We ran ωB97X-D3(BJ) on the reactant complex of the gas-phase ligand exchange TaH2I3 + BH3 → TaH3I2 + BH2I (singlet) and found that its distance between the Ta and I atoms whose bond is broken in the reaction is 2.63 Å, its Ta–I Mayer BO (bond cleaved in the reaction) is 1.24, its distance between the B and H atoms whose bond is broken in the reaction is 1.27 Å, its B–H Mayer BO (bond cleaved in the reaction) is 0.57, its Ta–H distance (bond formed in the reaction) is 1.96 Å and its Ta-H MBO (bond formed on reaction) is 0.36.

When the reactant complex of the gas-phase protolysis Ta(OH)3I2 + H2O → Ta(OH)4I + HI (singlet) is calculated with ωB97X-D3(BJ), the distance between the Ta and I atoms whose bond is broken in the reaction is 2.78 Å, the Ta–I Mayer BO (bond cleaved in the reaction) is 0.92, the distance between the H and O atoms whose bond is broken in the reaction is 0.97 Å, the H–O Mayer BO (bond cleaved in the reaction) is 0.93, the Ta–O distance (bond formed in the reaction) is 2.30 Å and the Ta-O MBO (bond formed on reaction) is 0.39.